Computed values

1. HfZrO4 [P-4m2], at 2.5 GPa: HSE06 calculated smallest direct gap 5.830 eV
2. Br1 Cl5 Cs1 Sn1 Tl1 [Imm2, no. 44]: LDA calculated smallest direct gap 1.725 eV